First-principles data

Calculations on Ti_Zn-doped Zn₂SnO₄ (P₄₁₂₂) at 3.12% Zn-site occupancy, 7.7×10²⁰ cm⁻³ (ordered array of neutral impurities, 6 nearest-neighbor O, pure host's r2SCAN lattice, spin-orbit coupling neglected) with r²SCAN (remark: not checked against measurements) yield a centre energy of the second-lowest minority-spin Ti d band in the conduction band relative to E_v of 5.18 eV, a second-lowest minority-spin Ti d conduction-band level, bottom above the VBM of 5.02 eV, an upper edge of the second-lowest minority-spin Ti d level in the conduction band relative to the VBM of 5.46 eV, a filling fraction of the second-lowest Ti d level in the conduction band for the minority spin of 0.0 % and a Ti share of the second-lowest minority-spin Ti d level in the conduction band of 40 %.